Computed values

compound  space group  system  functional  remark  result  expt.
MgCd2HgTe4  P3m1  neutral Mg vacancy defect (VMg), 32-atom supercell  r2SCAN+D3(BJ)  doubtful  total magnetic moment per cell 0.459 Bohr magnetons; largest atomic spin magnetic moment 0.063 Bohr magnetons  -
Fe3Ga2  R-3m  -  r2SCAN meta-GGA  doubtful: it includes the strain energy of another functional's geometry  E_f -0.07 eV per atom  -
K2CuNbSe4(010)  Fddd  10.0 Å slab  BEEF-vdW  -  ionization potential 4.85 eV  -
Sr2CuP2O8  C2/m  -  GGA-PBEsol  not the ground state  largest atomic spin magnetic moment 0.624 Bohr magnetons  -
CoAgAl2  P-3m1  Hg at the Al position (HgAl), substitution level 1/18  MACE-MPA-0 (machine-learned potential)  -  substitution energy E_sub 1.31 eV  -
rhombohedral Bi2Se3  R-3m  Ti substituting for Bi, 1 in 14  HSE06+D3(BJ)  doubtful  calculated widest DOS gap near the Fermi level E_F 0.686 eV  undoped Bi2Se3 (tetradymite type, R-3m): band gap 0.28 eV
Ba2LaFeO6  Fm-3m  -  LDA+U  not the ground state  largest atomic spin magnetic moment 2.799 Bohr magnetons  -
Sc4HfAl2(11-20)  R-3m  9.6 Å slab  GGA-PBEsol  -  electron work function 3.61 eV  -
KAu2PSe4  I222  Sb at the P position (SbP), substitution level 1/4  r2SCAN+D3(BJ)-ATM  -  substitution energy E_sub 0.13 eV  -
TiCo2Pt  P4/mmm  -  EAM (force field)  -  bulk modulus B_0 194 GPa  -
TiVW4N6  Pm  neutral W vacancy defect (Va_{W}) (site 2 of 4), 24 atoms per supercell, pure elements as reference  HSE06 hybrid DFT  doubtful: it includes the strain energy of another functional's geometry  defect formation energy -1.89 eV  -
SnPtO4  P2/m  -  GGA-PBEsol  -  a 4.595 Å; b-axis lattice constant 3.199 Å; cell length c 4.670 Å  -